First-principles data

Task: estimate the DFT (r2SCAN) result for hexagonal Cr1 U2 (space group P6/mmm).
Answer: bulk elastic modulus 148 GPa

Task: estimate the diffusion Monte Carlo on cohesion (with LDA's fixed nodes, against r²SCAN+rVV10) result for hexagonal lanthanum trifluoride (space group P6₃/mmc).
Answer: change in cohesive energy on going from DFT to diffusion QMC 0.05 eV/atom